Compound; Space group; System; Functional; Remark; Result
Ca₂LaFeO₆; R-3, rhombohedral; Co replacing Fe, 1-in-4 replacement; r²SCAN+rVV10; not the ground state; "total magnetic moment per cell 11 Bohr magnetons; maximum local spin moment 2.548 Bohr magnetons"
scheelite ZrGeO₄; -; Bi replacing Zr, with 25% bismuth; DFT (PBEsol); doubtful; "total magnetic moment per cell 0.356 Bohr magnetons; maximum local spin moment 0.058 Bohr magnetons"
Sc₂InN₃; P4/mmm, tetragonal; neutral In monovacancy, 48 atoms per supercell; DFT-LDA; doubtful; "total magnetic moment per cell 0.120 Bohr magnetons; maximum local spin moment 0.036 Bohr magnetons"
double perovskite La₂NiRuO₆; -; Fe replacing Ni, 1-in-4 replacement; r²SCAN+rVV10; -; "total magnetic moment per cell 18 Bohr magnetons; maximum local spin moment 3.862 Bohr magnetons"
wurtzite CdTe; P63mc; P substituting for Cd, 1 in 18; DFT (PBEsol); doubtful: the moment doesn't fit the electron count, so bands are partly filled on this k-mesh; "total magnetic moment per cell 0.750 Bohr magnetons; maximum local spin moment 0.256 Bohr magnetons"
BaSrTiS₄; P2₁/m, monoclinic; Ag replacing Sr, 1-in-4 replacement; DFT (PBEsol); -; "total magnetic moment per cell 0.998 Bohr magnetons; maximum local spin moment 0.182 Bohr magnetons"
Rb₅AgSb₂; R-3m, rhombohedral; neutral Sb monovacancy, 32 atoms per supercell; MS-PBEl; doubtful: the moment doesn't fit the electron count, so bands are partly filled on this k-mesh; "total magnetic moment per cell 0.750 Bohr magnetons; maximum local spin moment 0.008 Bohr magnetons"
Na2MnSiO4; Pc; neutral Mn interstitial, 32-atom cell; DFT (PBEsol); -; "total magnetic moment per cell 23.07 Bohr magnetons; maximum local spin moment 4.000 Bohr magnetons"
beta-Ge₃N₄; -; Ni replacing Ge, 1-in-18 replacement; DFT (PBEsol); doubtful: the cell isn't fully relaxed; "total magnetic moment per cell 2.041 Bohr magnetons; maximum local spin moment 1.172 Bohr magnetons"
cubic ZrV₂O₇; Pa-3, cubic; Hf replacing vanadium, 1-in-8 replacement; r2SCAN meta-GGA; -; "total magnetic moment per cell 1 Bohr magnetons; maximum local spin moment 0.096 Bohr magnetons"
Al₃NP₂; P3m1, trigonal; neutral N monovacancy (4-fold site), 36 atoms per supercell; DFT (PBEsol); doubtful; "total magnetic moment per cell 0.250 Bohr magnetons; maximum local spin moment 0.008 Bohr magnetons"
cubic Y2O3; Ia-3; Nb substituting for Y (site 1 of 2), 1 in 16; r²SCAN+D3(BJ); -; "total magnetic moment per cell 2 Bohr magnetons; maximum local spin moment 1.148 Bohr magnetons"
HgZn₃Se₂Te₂; P3m1, trigonal; In replacing Zn (next to 4 Se), 1-in-12 replacement; r²SCAN+rVV10; doubtful: the moment doesn't fit the electron count, so bands are partly filled on this k-mesh; "total magnetic moment per cell 0.666 Bohr magnetons; maximum local spin moment 0.163 Bohr magnetons"
SrBeAsH; P4/nmm, tetragonal; neutral As on the Be site, 32 atoms per supercell; HSE06 hybrid DFT; doubtful; "total magnetic moment per cell 0.000 Bohr magnetons; maximum local spin moment 0.000 Bohr magnetons"
matlockite-type BaFI; P4/nmm; S substituting for F, 1 in 8; PBEsol+D3(BJ); -; "total magnetic moment per cell 0.959 Bohr magnetons; maximum local spin moment 0.474 Bohr magnetons"
SO₃; P2₁/c, monoclinic; B replacing S, 1-in-8 replacement; r2SCAN meta-GGA; -; "total magnetic moment per cell 3 Bohr magnetons; maximum local spin moment 1.075 Bohr magnetons"
MnCrF₅; C2/c, monoclinic; Cd replacing Cr, with 25% cadmium; vdW-DF2; -; "total magnetic moment per cell 28 Bohr magnetons; maximum local spin moment 4.449 Bohr magnetons"
AgNCO; R-3, rhombohedral; Co replacing Ag, 1-in-6 replacement; r²SCAN+rVV10; -; "total magnetic moment per cell 2 Bohr magnetons; maximum local spin moment 1.845 Bohr magnetons"
Mg₂CrCo₃S₈; R-3m, rhombohedral; neutral Cr on the Co site, 28 atoms per supercell; DFT-LDA; not the ground state; "total magnetic moment per cell 9 Bohr magnetons; maximum local spin moment 3.134 Bohr magnetons"
In7Te10; R32; Pb substituting for In (site 1 of 3), 1 in 14; AK13; -; "total magnetic moment per cell 1 Bohr magnetons; maximum local spin moment 0.139 Bohr magnetons"
CsRb2MgBr5; Immm; Ca substituting for Rb, 1 in 8; DD-r²SCANH; doubtful; total magnetic moment per cell 1 Bohr magnetons
rock-salt PbTe; Fm-3m; Ti substituting for Pb, 1 in 16; DFT-LDA; doubtful: the moment doesn't fit the electron count, so bands are partly filled on this k-mesh; "total magnetic moment per cell 1.513 Bohr magnetons; maximum local spin moment 1.481 Bohr magnetons"
Zr₂Ti₂CrN₅; R3m, rhombohedral; neutral Ti on the Zr site (site 2 of 2), 40 atoms per supercell; HSE06 hybrid DFT; -; "total magnetic moment per cell 7.622 Bohr magnetons; maximum local spin moment 2.539 Bohr magnetons"
AgCu₂PS₄; Pmn2₁, orthorhombic; C replacing S (site 1 of 3), 1-in-16 replacement; DFT (PBEsol); doubtful: the moment doesn't fit the electron count, so bands are partly filled on this k-mesh; "total magnetic moment per cell 1.766 Bohr magnetons; maximum local spin moment 0.299 Bohr magnetons"